gaseous TaCl(NH2), name: amidochlorotantalum by ωB97M-V//ωB97X-D3(BJ) (remark: a ground state's spin is unsure) -> contribution of tantalum 6s atomic orbitals to the molecular orbital holding the excess electron in the relaxed anion 63 %, contribution of tantalum 5d atomic orbitals to the molecular orbital holding the excess electron in the relaxed anion 29 %, fraction of the relaxed anion's excess-electron orbital outside the occupied free-atom shells 6 %, rms radius of the anion orbital holding the extra electron after geometry relaxation 2.3 angstrom